Compound & Space group & Case & Method & Result \\
\hline
P4S5 & P21 & - & r²SCAN+rVV10 & hole mass (along b) 3.2 m_e; hole mass (at 16° from a) 3.5 m_e; hole mass (at 16° from the normal to the ab plane) 4.7 m_e \\
hexagonal yttrium nickel germanide Y2Ni6Ge3 & P-62m, #189 & - & DFT-r2SCAN & mean Bader basin volume (Y) 14.5 Å³; mean Bader basin volume (Ni) 14.0 Å³; mean Bader basin volume (Ge) 17.7 Å³ \\
cubic Ba1 Ca1 Hf1 O6 Sn1 & F-43m, #216 & - & DFT-r2SCAN & gap slope with pressure 61.2 meV/GPa; theoretical gap slope with log volume -10.5 eV; theoretical least direct gap slope with log volume -10.5 eV; hydrostatic bulk modulus 171 GPa \\
monoclinic calcium manganese oxide Ca5MnO6 & C2/m, #12 & - & r²SCAN+U & mean Bader charge (Ca) 1.52 e; mean Bader charge (Mn) 1.44 e; mean Bader charge (O) -1.51 e \\
hexagonal yttrium ruthenium phosphide YRuP & P-62m, #189 & - & DFT-r2SCAN & shear modulus 85.2 GPa; Young's modulus 216 GPa; Poisson ratio 0.27; density 7.20 g/cm³; hydrostatic bulk modulus 154 GPa; universal anisotropy index 0.07 \\
Y2MnIr3 & P63/mmc & - & DFT-r2SCAN & field gradient Vzz (Y) 1.32 ×10²¹ V/m²; field gradient's asymmetry (Y) 0.22; field gradient Vzz (Mn) -5.29 ×10²¹ V/m²; field gradient's asymmetry (Mn) 0.03; quadrupole coupling size (Mn) 42.2 MHz; highest NQR line (Mn) 12.7 MHz \\
Ni2Pt2Zn3 & C2/m & - & DFT-r2SCAN & width of hyperbolic range 0.00 eV; mean interband ε2 from 800 to 2500 nm 38 \\
orthorhombic intermetallic V6Fe5Ru & Immm, #71 & - & DFT-r2SCAN & site moments (Ru) 0.42 μB \\
orthorhombic intermetallic Fe5NiPt6 & Cmmm, #65 & - & DFT-r2SCAN & mean Bader charge (Fe) 0.83 e; mean Bader charge (Ni) 0.27 e; mean Bader charge (Pt) -0.73 e \\
NdGaGe2O7 & P21/c & - & DFT-r2SCAN & electron mass (along b) 0.36 m_e; electron mass (at 3° from c) 0.38 m_e; electron mass (at 3° from the normal to the bc plane) 0.42 m_e \\
monoclinic ordered Hf0.5Ti1.5N & C2/m, #12 & - & DFT-r2SCAN & states at the Fermi level 0.66 per eV per atom \\
monoclinic Cd3 Cl2 O6 Se2 & C2/m, #12 & - & DFT-r2SCAN & theoretical band gap 3.5 eV \\
hexagonal zirconium sulfide ZrS & P6_3/mmc, #194 & - & DFT-r2SCAN & electrons per atom (filled shells, Zr 4d) 3.2; band centre from the Fermi level (filled shells, Zr 4d) -3.15 eV; electrons per atom (filled shells, S 3p) 4.5; band centre from the Fermi level (filled shells, S 3p) -5.44 eV \\
Au5Zn2Al3 & P-1 & - & DFT-r2SCAN & plasma frequency 4.93 eV; rms Fermi velocity 7.59 ×10⁵ m/s; resistivity times mean free path 16.4 ×10⁻¹⁶ Ω m²; lowest plasma frequency 4.59 eV; highest plasma frequency 5.32 eV; resistivity times mean free path along best axis 14.5 ×10⁻¹⁶ Ω m² \\
monoclinic K2 O5 Rb2 Sb2 & Cm, #8 & - & r²SCAN with spin–orbit coupling & valence spin splitting 0.00 meV; conduction spin splitting 41 meV \\
Na4PdP2S8 & P-1 & - & DFT-r2SCAN & mean Bader charge (Na) 0.88 e; mean Bader charge (Pd) 0.33 e; mean Bader charge (P) 1.58 e; mean Bader charge (S) -0.88 e \\
tetragonal lead zinc fluoride Pb2ZnF6 & P4_2/ncm, #138 & - & DFT-r2SCAN & electron density of states mass 0.78 m_e; effective density of conduction states at 300 K 1.7e+19 per cm³; distance to the next conduction band 0.20 eV; hole mass 1.5 m_e; hole density of states mass 3.1 m_e; effective density of valence states at 300 K 1.4e+20 per cm³ \\
tetragonal Br2 Ca2 Cu3 O4 & I4/mmm, #139 & - & r²SCAN+U & field gradient Vzz (Ca) 0.50 ×10²¹ V/m²; field gradient's asymmetry (Ca) 0.00; quadrupole coupling size (Ca) 0.492 MHz; highest NQR line (Ca) 0.105 MHz; field gradient Vzz (O) 6.82 ×10²¹ V/m²; field gradient's asymmetry (O) 0.96 \\
CsMgAsO4 & R-3 & - & DFT-r2SCAN & field gradient Vzz (Cs) 0.141 ×10²¹ V/m²; field gradient's asymmetry (Cs) 0.00; quadrupole coupling size (Cs) 0.012 MHz; highest NQR line (Cs) 0.003 MHz; field gradient Vzz (Mg) 0.063 ×10²¹ V/m²; field gradient's asymmetry (Mg) 0.00 \\
KEuW2O8 & C2/c & - & DFT-r2SCAN & shear modulus 42.4 GPa; Young's modulus 110 GPa; Poisson ratio 0.30; density 7.01 g/cm³; hydrostatic bulk modulus 90.5 GPa; universal anisotropy index 0.59 \\
Ti6IrCu & I4/mmm & 193Ir Mössbauer spectrum & DFT-r2SCAN & isomer shift against Ir metal (Ir) 2.47 mm/s \\
tetragonal intermetallic Ca3Hg2In & P4/mmm, #123 & - & DFT-r2SCAN & absorption of a small sphere in water (400 to 700 nm) 33 μm²/μm³; absorption of a small sphere in water (700 to 1350 nm) 5.0 μm²/μm³ \\
trigonal calcium neodymium indium bromide CaNdInBr6 & P-31c, #163 & - & r²SCAN+rVV10 shifted to the HSE06 gap & refractive index at long wavelengths 1.91; electronic permittivity 3.67; refractive index at 589 nm 1.99; birefringence at long wavelengths 0.013; birefringence at 589 nm 0.011; Abbe number 17 \\
La6OsO12 & R-3 & - & DFT-r2SCAN & cohesive energy with spin-orbit coupling 6.63 eV/atom \\